Calculated properties

A Re atom occupying an As lattice site (ReAs) in alpha-arsenic selenide (4e Wyckoff site, 3 Se neighbours, mean distance 2.43 Å) was studied in hybrid DFT (HSE06) (remark: a lower state may be missing), where its lowest charge state that is stable equals -1 e. Within LDA on r2SCAN+rVV10 geometries, the Mo/o-HfO$_{2}$/Mo stack in short circuit ((001)-oriented Pca2_1 film, (110)-oriented metal) (8 cation planes thick, bcc Mo strained to fit the film, abrupt single-domain model, polarization counted from cubic fluorite, with 1/2 O added and 1/2 H added for each outermost cation at its top interface, polarized away from the top interface) (remark: not checked against measurements; includes any change in the interface's reconstruction) is found to have a ΔE$_{OH}$ relative to the stoichiometric interface, O$_{2}$ and H$_{2}$ references at 0 K, uncorrected of -5.03 eV per OH added. Within r2SCAN+rVV10, the reaction YCl3* + N2H4(g) → YCl3(N2H4)* at a top Y atom (originally bonded to 5 O) on clean Y$_{2}$O$_{3}$(111) slab with the bixbyite structure (surface unit cell of 1.94 nm²) (remark: not checked against measurements; a state may be metastable) is found to have an energy of reaction for ligand uptake of -0.63 eV. Within hybrid DFT (HSE06), Si on Ga's site with added H near the interface of pseudomorphic Al0.25Ga0.75N on GaN(0001) (4.2 Å into the Al0.25Ga0.75N from interface 1, the Ga face, (0001), of GaN against Al0.25Ga0.75N) (remark: one site in one model; the passivant doesn't stay bonded at the defect; not checked against measurements) is found to have a H binding energy at fixed charge state q = +1 (free-atom reference, positive = bound) of -0.69 eV. Within ωB97X-D3(BJ), the gas-phase ligand exchange NbHCl4 + SiH4 → NbH2Cl3 + SiH3Cl is found to have an entropy change of the reaction at 298 K and 1 bar of 30.0 J/(mol K) and a reaction zero-point energy change ΔE$_{ZPE}$ of -0.5 kJ/mol. The 17 non-hydroxyl O atoms (those within 4 Å of the defect) at two interstitial H from a split H2 (charge 0; as one H on metal and a hydroxyl; the metals nearest to either H are In at 1.7 Å, In at 2.7 Å, In at 2.8 Å, In at 2.9 Å and In at 3.2 Å) in a-In$_{2}$O$_{3}$ was studied in DFT (r2SCAN) (remark: not checked against measurements; a learned potential made the glass; includes a lasting rearrangement of the glass), where its site-averaged initial-state O 1s CLBE shift relative to the same sites without the defect equals -0.01 eV. A Zn atom (bonded to 4 O; 2.45 Å from the defect) at interstitial H (charge +1; as a hydroxyl; nearest metals Zn at 2.4 Å, Zn at 2.4 Å, In at 2.6 Å, Ga at 2.7 Å and In at 2.9 Å) in amorphous In-Ga-Zn-O (In:Ga:Zn = 5:1:6) was studied in DFT (r2SCAN) (remark: such values missed their lab check; a learned potential made the glass), where its zinc-67 quadrupolar coupling C_Q equals -15.1 MHz and its asymmetry parameter of the nuclear quadrupole interaction equals 0.69. Within RPBE, tantalum at the Σ3 (111)[1$\bar{1}$0] symmetric tilt grain boundary in fcc iridium (0.77 nm² per solute atom) (remark: only its sign in r2SCAN was checked against measurements) is found to have a ΔW$_{sep}$ per solute atom (Rice-Wang), solute at the most stable site of either fracture surface, negative for embrittlement of -0.29 eV. The solute In on the (111) surface of Al [Fm-3m] (unreconstructed, with the B step (close-packed, with a triangular microfacet), on the vicinal (332) surface with terraces 13.1 Å wide, one In per 8.5 Å of step, with In attached to the step as an adatom) was studied in DFT (PBEsol), where its vertical distance above the unrelaxed step edge equals 0.20 Å, its lateral distance from the unrelaxed step edge (positive towards the lower terrace) equals 2.36 Å and its closest In-Al contact equals 2.91 Å. A freestanding nanowire (growth direction [110], diameter 1.54 nm) of Ta (tantalum metal) [Im$\bar{3}$m] (48 atoms per unit cell, T = 300 K, transport along the wire axis) was studied in PBEsol on rescaled r2SCAN geometries (remark: not checked against measurements; functionals differ widely on its moments), where its ballistic conductance for a Fermi level shift of -0.2 eV equals 12.2 G₀, its ballistic conductance for a Fermi level shift of -0.1 eV equals 11.7 G₀, its ballistic conductance for a Fermi level shift of +0.1 eV equals 12.3 G₀ and its ballistic conductance for a Fermi level shift of +0.2 eV equals 11.3 G₀. a short-circuited RuAl(110)/Hf$_{0.5}$Zr$_{0.5}$O$_{2}$(001)/RuAl(110) capacitor with a ferroelectric Pca2_1 film (8 cation planes thick, ordered alloy, CsCl-type RuAl strained to fit the film, abrupt single-domain model, polarization counted from cubic fluorite, with 1/2 O removed and 1/2 N added for each outermost cation at its top interface, polarized toward the top interface, planes counted from the interface that the polarization points away from) was studied in r2SCAN+rVV10 (remark: not checked against measurements), where its N(E$_{F}$) in cation plane 7 equals 0.0054 per eV per cation and its N(E$_{F}$) in cation plane 8 equals 0.10 per eV per cation. Within HSE06+rVV10 on r2SCAN+rVV10 geometries, single Ca adatom on a free-standing pristine 1T-ZrS$_{2}$ monolayer (remark: not checked against measurements; may not be converged; assumes that the spin changes freely) is found to have an out-of-plane migration barrier through the layer from the landing site of 4.76 eV.